MgHfMn2 in P1 / r2SCAN / density: 7.33 g/cm³ / energy above competing phases: 42 meV/atom / cohesive energy: 3.73 eV/atom / states at Fermi level: 0.59 per eV per atom
GdIn2O4 in R-3m / r2SCAN / volume: 15.3 Å³ per atom
(110) RuO2H surface in Pmn21, No. 31 / r2SCAN / surface energy: 0.99 J/m²
Ga2Fe2Ge3 in C2/m, No. 12 / r2SCAN / density: 6.23 g/cm³ / energy above competing phases: 60 meV/atom / cohesive energy: 3.81 eV/atom / states at Fermi level: 0.34 per eV per atom
Ni4SrSi in P3, No. 143 / r2SCAN / volume: 16.0 Å³ per atom
SnZnV6 in R-3m, No. 166 / r2SCAN / magnetic moment: 0.00 μB per atom
V4BaO6 in P4/mmm, No. 123 / r2SCAN / magnetic moment: 0.00 μB per atom
Co2Cu8Tl3S8 in I4/mmm, No. 139 / r2SCAN / largest atomic moment: 1.99 μB / magnetisation: 0.00 T / size of the spin polarisation at Fermi level: 0.00 % / lead of parallel spins over the best other order: -31 meV per magnetic atom
V2In4Fe8CaO24 in C2/m, No. 12 / r²SCAN+U / bulk modulus: 159 GPa
VSnF4 in C2/m, No. 12 / r²SCAN+U+rVV10 (remark: the magnetic order is undecided) / largest atomic moment: 1.77 μB / magnetisation: 0.27 T / size of the spin polarisation at Fermi level: 66 % / lead of parallel spins over the best other order: 2 meV per magnetic atom
Mn2GeSe5 in C2221, No. 20 / HSE06+D3 / magnetic moment: 0.00 μB per atom
MgScAlS4 in Pnma, no spin / r²SCAN+rVV10 / density: 2.61 g/cm³ / cohesive energy: 4.90 eV/atom
CdSb4Te4 in P-3m1 / r²SCAN+rVV10 / magnetic moment: 0.00 μB per atom
TiCrGd2O6 in P21/c, No. 14 / r²SCAN+U (remark: the magnetic order is undecided) / magnetic moment: 1.00 μB per atom
IrSiTe in P21/c, No. 14, nonmagnetic calculation / r²SCAN+rVV10 / volume: 19.3 Å³ per atom
FeSc3C4 in Immm, No. 71, nonmagnetic calculation / r2SCAN / density: 4.49 g/cm³ / cohesive energy: 6.37 eV/atom / states at Fermi level: 0.385 per eV per atom